PBEsol on HSE06 geometries gives In on Sn's site next to In on Sn's site in rutile SnO2 (P42/mnm) (charge +1, spin 3/2, about C1 symmetry, nucleus: O with 1 Sn at 2.13 Å and 2 In at 2.22 to 2.29 Å, with the most spin) (remark: a lower, rearranged state exists; a state with opposed spins is lower; the ground state is unsure; not a gapped ground state in this method) a ¹⁷O isotropic hyperfine coupling constant of -7.78 MHz, an axial component of the ¹⁷O hyperfine tensor, (A∥ − A_iso)/2 of -30.0 MHz, a CQ(¹⁷O) of -7.38 MHz and a net spin within the atom's Voronoi cell of 0.664 electrons.
DD-PBE0 on HSE06 geometries gives a F_O-B_Mg pair in cubic MgO (Fm3̄m) (charge +1, spin 1/2, about Cs symmetry, nucleus: O with 1 B at 1.51 Å and 5 Mg at 2.09 to 2.46 Å, 1.51 Å from the atom with the most spin) a ¹⁷O isotropic hyperfine coupling constant of -46.1 MHz, an axial component of the ¹⁷O hyperfine tensor, (A∥ − A_iso)/2 of -5.59 MHz, a CQ(¹⁷O) of -4.36 MHz and a net spin within the atom's Voronoi cell of 0.037 electrons.
r²SCAN on HSE06 geometries gives a Hᵢ-Zn_Ga pair in beta-Ga₂O₃ (charge +1, spin 1/2, on the Ga site with 4 O at a mean 1.84 Å, about C1 symmetry, nucleus: O with 3 Ga at 1.86 to 2.01 Å, 2.43 Å from the atom with the most spin) (remark: in a test radical the isotropic part was over 25% off the all-electron value) a ¹⁷O isotropic hyperfine coupling constant of -52.6 MHz and an axial component of the ¹⁷O hyperfine tensor, (A∥ − A_iso)/2 of -37.7 MHz.
PBEsol on HSE06 geometries predicts that a Ta_Zr-Si_Zr pair in monoclinic ZrO₂ (charge 0, spin 1/2, about C1 symmetry, nucleus: O with 1 Si at 1.66 Å and 2 Zr at 2.14 to 2.20 Å, 1.66 Å from the atom with the most spin) (remark: this charge is never the stable one) has a ¹⁷O isotropic hyperfine coupling constant of -62.2 MHz, an axial component of the ¹⁷O hyperfine tensor, (A∥ − A_iso)/2 of -8.04 MHz, a CQ(¹⁷O) of -3.15 MHz and a net spin within the atom's Voronoi cell of 0.053 electrons.
PBEsol on HSE06 geometries gives a Na_Zn-Cu_Zn pair in wurtzite ZnO (P6₃mc) (charge -1, spin 1/2, about Cs symmetry, nucleus: O with 3 Zn at 1.95 to 1.97 Å and 1 Cu at 2.00 Å, 2.0 Å from the atom with the most spin, mean of 2 alike) a ¹⁷O isotropic hyperfine coupling constant of -16.8 MHz, an axial component of the ¹⁷O hyperfine tensor, (A∥ − A_iso)/2 of -11.3 MHz, a CQ(¹⁷O) of -0.81 MHz and a net spin within the atom's Voronoi cell of 0.067 electrons.
DFT-HSE06 predicts that a Ge_La-Al_La pair in A-La₂O₃ (charge 0, spin 1/2, about C1 symmetry, nucleus: O with 1 Ge at 1.80 Å and 3 La at 2.55 to 2.71 Å, 1.8 Å from the atom with the most spin, mean of 2 alike) (remark: this charge is never the stable one) has a ¹⁷O isotropic hyperfine coupling constant of -41.7 MHz, an axial component of the ¹⁷O hyperfine tensor, (A∥ − A_iso)/2 of -17.2 MHz, a CQ(¹⁷O) of -5.28 MHz, a quadrupole asymmetry parameter of 0.20, a net spin within the atom's Voronoi cell of 0.101 electrons and a net s-electron spin within the atom's projector augmented-wave sphere of 0.005 electrons.
DD-PBE0 on HSE06 geometries predicts that Cl on O's site next to La on Al's site in α-Al2O3 (R-3c) (charge 0, spin 1/2, about C1 symmetry, nucleus: O with 4 Al at 1.80 to 1.99 Å, 3.34 Å from the atom with the most spin) (remark: this charge is never the stable one) has a ¹⁷O isotropic hyperfine coupling constant of -178 MHz, an axial component of the ¹⁷O hyperfine tensor, (A∥ − A_iso)/2 of -9.29 MHz, a CQ(¹⁷O) of 3.49 MHz and a net spin within the atom's Voronoi cell of 0.106 electrons.
r²SCAN on HSE06 geometries predicts that a V_O-Y_Hf pair in tetragonal HfSiO₄ (I4₁/amd) (charge 0, spin 1/2, about Cs symmetry, nucleus: O with 1 Si at 1.62 Å and 2 Hf at 2.13 to 2.29 Å, 1.62 Å from the atom with the most spin, mean of 2 alike) (remark: this charge is never the stable one; in a test radical the isotropic part was over 25% off the all-electron value) has a ¹⁷O isotropic hyperfine coupling constant of -34.0 MHz and an axial component of the ¹⁷O hyperfine tensor, (A∥ − A_iso)/2 of -10.1 MHz.
PBEsol on HSE06 geometries gives a Hᵢ-Al_Ti pair in antiferrodistortive TiSrO₃ (charge +1, spin 1/2, about C1 symmetry, nucleus: O with 2 Ti at 1.94 to 1.99 Å and 3 Sr at 2.63 to 2.85 Å, 5.25 Å from the atom with the most spin) (remark: some of the distortion may be the host's own) a ¹⁷O isotropic hyperfine coupling constant of -3.04 MHz, an axial component of the ¹⁷O hyperfine tensor, (A∥ − A_iso)/2 of -5.90 MHz, a CQ(¹⁷O) of -0.86 MHz and a net spin within the atom's Voronoi cell of 0.038 electrons.
r²SCAN on HSE06 geometries gives a Sc_Hf-Nb_Hf pair in baddeleyite-type HfO₂ (charge -1, spin 1/2, about C1 symmetry, nucleus: O with 1 Nb at 1.96 Å, 1 Hf at 2.10 Å and 1 Sc at 2.10 Å, 1.96 Å from the atom with the most spin) (remark: in a test radical the isotropic part was over 25% off the all-electron value) a ¹⁷O isotropic hyperfine coupling constant of 0.82 MHz and an axial component of the ¹⁷O hyperfine tensor, (A∥ − A_iso)/2 of -4.36 MHz.
DFT-HSE06 predicts that N on O's site next to Y on Zr's site in ZrSiO4 (I41/amd) (charge 0, spin 1, about Cs symmetry, nucleus: O with 1 Si at 1.58 Å, 1 Zr at 2.16 Å and 1 Y at 2.38 Å, 2.61 Å from the atom with the most spin) has a ¹⁷O isotropic hyperfine coupling constant of -3.00 MHz, an axial component of the ¹⁷O hyperfine tensor, (A∥ − A_iso)/2 of -2.88 MHz, a CQ(¹⁷O) of -3.03 MHz, a quadrupole asymmetry parameter of 0.56, a net spin within the atom's Voronoi cell of 0.043 electrons and a net s-electron spin within the atom's projector augmented-wave sphere of 0.001 electrons.
DFT-HSE06 predicts that the point defect Re_Si in alpha-quartz SiO₂ (charge 0, spin 1/2, about C2 symmetry, nucleus: O with 2 Si at 1.61 to 1.62 Å, 3.47 Å from the atom with the most spin, mean of 2 alike) has a ¹⁷O isotropic hyperfine coupling constant of -0.52 MHz, an axial component of the ¹⁷O hyperfine tensor, (A∥ − A_iso)/2 of -0.29 MHz, a CQ(¹⁷O) of -5.50 MHz, a quadrupole asymmetry parameter of 0.22, a net spin within the atom's Voronoi cell of 0.000 electrons and a local p-channel spin population (PAW-sphere projection) of 0.001 electrons.
PBEsol on HSE06 geometries gives a Ta_Hf-La_Zr pair in ZrHfO₄ (Pc) (polar orthorhombic phase, Hf and Zr in alternate (001) planes, charge -1, spin 1/2, about C1 symmetry, nucleus: O with 1 Ta at 2.07 Å, 2 Zr at 2.13 to 2.25 Å and 1 Hf at 2.29 Å, 2.07 Å from the atom with the most spin) a ¹⁷O isotropic hyperfine coupling constant of 1.96 MHz, an axial component of the ¹⁷O hyperfine tensor, (A∥ − A_iso)/2 of -2.73 MHz, a CQ(¹⁷O) of -1.59 MHz and a net spin within the atom's Voronoi cell of 0.027 electrons.
DFT-HSE06 gives a Hᵢ-Ca_Y pair in bixbyite Y₂O₃ (charge -1, spin 1/2, on the Y site with 6 O at a mean 2.28 Å, about C1 symmetry, nucleus: O with 1 H at 2.09 Å, 3 Y at 2.24 to 2.32 Å and 1 Ca at 2.38 Å, 2.09 Å from the atom with the most spin) (remark: this charge is never the stable one) a ¹⁷O isotropic hyperfine coupling constant of -48.5 MHz, an axial component of the ¹⁷O hyperfine tensor, (A∥ − A_iso)/2 of -33.2 MHz, a CQ(¹⁷O) of -3.19 MHz, a quadrupole asymmetry parameter of 0.19, a net spin within the atom's Voronoi cell of 0.203 electrons and a net s-electron spin within the atom's projector augmented-wave sphere of 0.007 electrons.
PBEsol on HSE06 geometries predicts that a S_N-O_N pair in wurtzite AlN (charge +1, spin 1/2, about C1 symmetry, nucleus: O with 4 Al at 1.87 to 2.04 Å, part of the defect, 1.97 Å from the atom with the most spin) (remark: this charge is never the stable one) has a ¹⁷O isotropic hyperfine coupling constant of -190 MHz, an axial component of the ¹⁷O hyperfine tensor, (A∥ − A_iso)/2 of -9.39 MHz, a CQ(¹⁷O) of 1.18 MHz and a net spin within the atom's Voronoi cell of 0.091 electrons.
DD-PBE0 on HSE06 geometries predicts that an Y_Ge-N_O pair in alpha-quartz GeO₂ (P3₁21) (charge +1, spin 1/2, about C1 symmetry, nucleus: O with 1 N at 1.33 Å and 1 Ge at 1.84 Å, 1.33 Å from the atom with the most spin) (remark: a lower, rearranged state exists) has a ¹⁷O isotropic hyperfine coupling constant of -36.0 MHz, an axial component of the ¹⁷O hyperfine tensor, (A∥ − A_iso)/2 of -48.6 MHz, a CQ(¹⁷O) of -11.7 MHz and a net spin within the atom's Voronoi cell of 0.260 electrons.